First-principles data

dysprosium oxide (110) [Ia-3] deposited on zirconia(110) [Pca2_1] | r2SCAN+rVV10 with HSE06 band edges (remark: 4f levels left out) | valence band lineup (Dy2O3 measured from ZrO2): -0.17 eV | conduction band lineup (Dy2O3 measured from ZrO2): -0.18 eV
boron nitride (0001) [P6_3/mmc] deposited on BaCu2O2(101) [I4_1/amd] | r2SCAN+rVV10 with HSE06 band edges | valence band lineup (BN measured from BaCu2O2): -3.07 eV | conduction band lineup (BN measured from BaCu2O2): -0.14 eV
amorphous zirconia with a crystalline Zr3TaN4 metal gate, with 4.5 interfacial O atoms per nm² | r2SCAN meta-GGA (remark: a learned potential made the glass; this method failed its lab check) | Φ_m,eff: 4.023 eV
MgRh on β-Ga2O3(100) | r2SCAN meta-GGA | interfacial energy: -2.44 J m-2
molybdenum disulfide/molybdenum ditelluride vdW heterojunction | r2SCAN+rVV10 with HSE06 band edges (remark: this method failed a lab check: barrier for holes) | valence band lineup (MoTe2 measured from MoS2): 1.097 eV
junction between ZnMgSe (Zn content 75%) and ZnSTe (Te content 43.75%), strained to GaAs (001) | HSE06 + spin-orbit coupling | conduction band lineup (ZnS0.5625Te0.4375 measured from Zn0.75Mg0.25Se): 0.300 eV | valence band lineup (Zn0.75Mg0.25Se measured from ZnS0.5625Te0.4375): -0.644 eV | calculated band gap of Zn0.75Mg0.25Se: 2.543 eV | calculated band gap of ZnS0.5625Te0.4375: 2.200 eV
Cmcm ScSi(010) on P63/mmc WS2(0001) | r2SCAN+rVV10 | shortest interatomic distance across the interface: 2.71 Å | interfacial dipole: -1.64 eV
tin(100) [I4_1/amd]/GST124(0001) [R-3m] interface | r2SCAN+rVV10 (remark: this method failed a lab check: work of separation) | work per unit area to separate the interface into two free surfaces: 0.44 J m-2